DFT results

MgTi2C in R3m, (11-20) surface, 7.7 Å film by HSE06 hybrid DFT -> computed band-gap energy 0.00 eV